DFT results

[r2SCAN ΔSCF on r2SCAN+rVV10 geometries] bare W(110) surface, P atom (in C4H10O2P; bonded to 2 O and C, and to W of the surface) of reacted BuPO3H2 (split into C4H10O2P (on W) and OH (on W)), areal coverage of 0.67 per square nanometer (remark: not checked against measurements; other products may be lower): core-level P 2p3/2 binding-energy shift (relative to P bonded to 3 O and C in gaseous BuPO3H2, after adding the adsorbate-free surface's work function) = -2.51 eV, initial-state part of the P 2p3/2 shift (relative to P bonded to 3 O and C in gaseous BuPO3H2, after adding the adsorbate-free surface's work function) = 0.72 eV, final-state (screening) part of the P 2p3/2 shift (relative to P bonded to 3 O and C in gaseous BuPO3H2, after adding the adsorbate-free surface's work function) = -3.23 eV
[PBEsol ΔSCF on r2SCAN+rVV10 geometries] pristine monoclinic ZrO2(-111), P atom (in Cl2P; bonded to 2 Cl, and to O of the surface) of reacted PCl3 (split into Cl2P (on O and Zr) and Cl (on Zr)), areal coverage of 0.75 per square nanometer (remark: not checked against measurements; other products may be lower): P 2p3/2 XPS peak shift in binding energy, referenced to P with 3 bonded Cl neighbours in PCl3 vapour = -1.56 eV